Simulation summary

We ran r2SCAN on C40 VSi2 [P6422] and found that its lattice constant a is 4.532 Å, its lattice constant c is 6.321 Å, its density is 4.746 g/cm³, its mean distance to the nearest neighbour is 2.472 Å and its shortest distance from V to another atom is 2.489 Å. As measured, it has a = 4.573 Å (hexagonal) and a density of 4.71 g/cm³ (CrSi2 type, X-ray).

We ran LDA on WNi2Pt2 [C2/m] and found that its density of states within about 0.4 eV of the Fermi level is 0.828 states/eV per atom and its energy of mixing from WNi4 and WPt4 in the I4/m structure is -34.80 meV/atom.